RP-type layered perovskite Sr4Ti3O10, (001) film at +1% biaxial strain, space group Fmm2 by r2SCAN+rVV10 (remark: not checked against measurements) → Ti effective coordination number 5.9, maximum displacement d_max of Ti from its ideal site 0.07 Å, maximum displacement d_max of O from its ideal site 0.06 Å
perovskite-phase BaTiO3 with Si occupying 1 of the Ti sites in 8 formula units, stress-free, space group Cm by r2SCAN+rVV10 (remark: not checked against measurements; functionals give different space groups) → Ti effective coordination number 5, maximum displacement d_max of Ti from its ideal site 0.24 Å, mean Si–X distance (X = bonded atom) 1.761 Å, shortest Si–X bond (X = any bonded atom) 1.681 Å, Si effective coordination number 4.4, maximum displacement d_max of Si from its ideal site 0.36 Å
Pca2₁ ZrO2 with 6.25% Ti on the cation sites, (001) thin film under +3% biaxial strain, one quasirandom Zr30Ti2O64 supercell by r2SCAN+rVV10 → effective coordination number of titanium 5.2, average length of bonds to Ti 1.967 Å, effective coordination number of zirconium 6.2, average length of bonds to Zr 2.145 Å, effective coordination number of oxygen 3.1, average length of bonds to O 2.132 Å
perovskite SrTiO3, stress-free, space group Cc by r2SCAN+rVV10 (remark: not checked against measurements; its symmetry isn't settled) → Ti effective coordination number 5.9, maximum displacement d_max of Ti from its ideal site 0.06 Å, maximum displacement d_max of O from its ideal site 0.13 Å
monoclinic (P21/c) ZrO2 with Ti on 12.5% of the cation sites, clamped to the polar phase's (001) plane at -2% biaxial strain, in its own lowest orientation, one quasi-random Zr28Ti4O64 cell by r2SCAN+rVV10 → effective coordination number of titanium 6.0, average length of bonds to Ti 2.005 Å, effective coordination number of zirconium 6.7, average length of bonds to Zr 2.121 Å, effective coordination number of oxygen 3.3, average length of bonds to O 2.104 Å
tetragonal HfO2:Ti (P42/nmc, Ti at 6.25% of cations), on a (111) polar-phase template at +3% epitaxial strain, in its own energetically favored orientation, one Hf30Ti2O64 quasirandom configuration by r2SCAN+rVV10 (remark: the tetragonal cell is distorted, and is tetragonal only on average) → effective coordination number of titanium 4.8, average length of bonds to Ti 1.926 Å, effective coordination number of hafnium 6.4, average length of bonds to Hf 2.125 Å, effective coordination number of oxygen 3.1, average length of bonds to O 2.110 Å
monoclinic (P21/c) Hf0.5Zr0.5O2 with Ti on 6.25% of the cation sites, clamped to the polar phase's (111) plane at 0% biaxial strain, in its own lowest orientation, one quasi-random Hf15Zr15Ti2O64 cell by r2SCAN+rVV10 (remark: the monoclinic phase is strongly distorted) → effective coordination number of titanium 5.3, average length of bonds to Ti 1.962 Å, effective coordination number of hafnium 6.3, average length of bonds to Hf 2.117 Å, effective coordination number of zirconium 6.2, average length of bonds to Zr 2.123 Å
anatase TiO2/SnO2 (001) superlattice, 2 and 2 cation planes in turn, stress-free, space group Pmma by r2SCAN+rVV10 (remark: not checked against measurements) → Ti effective coordination number 6, maximum displacement d_max of Ti from its ideal site 0.12 Å, maximum displacement d_max of O from its ideal site 0.19 Å
RP-type layered perovskite Sr2TiO4, I4/mmm film in (001) orientation, strained 0% along both in-plane directions by r2SCAN+rVV10 (remark: not checked against measurements) → Ti effective coordination number 6, maximum displacement d_max of Ti from its ideal site 0.00 Å, maximum displacement d_max of O from its ideal site 0.04 Å
a (111) superlattice of perovskite SrTiO3 and SrZrO3, 1 and 3 cation planes in turn, stress-free, space group P21/c by r2SCAN+rVV10 (remark: not checked against measurements) → Ti effective coordination number 6, maximum displacement d_max of Ti from its ideal site 0.00 Å, mean Zr–X distance (X = bonded atom) 2.088 Å, shortest Zr–X bond (X = any bonded atom) 2.070 Å, Zr effective coordination number 6, maximum displacement d_max of Zr from its ideal site 0.03 Å
TiO2:Al (rutile, 2 Al_Ti + 1 V_O in 8 f.u.), lowest arrangement found, (110) film strained 50% of the way to the lattice of MoO2, space group Cm by r2SCAN+rVV10 (remark: not checked against measurements) → Ti effective coordination number 5.4, maximum displacement d_max of Ti from its ideal site 0.43 Å, maximum displacement d_max of O from its ideal site 0.29 Å
tetragonal Hf0.5Zr0.5O2:Ti (P42/nmc, Ti at 12.5% of cations), zero stress, one Hf14Zr14Ti4O64 special quasirandom structure (SQS) by r2SCAN+rVV10 (remark: the tetragonal cell is distorted, and is tetragonal only on average) → effective coordination number of titanium 4.8, average length of bonds to Ti 1.914 Å, effective coordination number of hafnium 6.3, average length of bonds to Hf 2.117 Å, effective coordination number of zirconium 6.5, average length of bonds to Zr 2.141 Å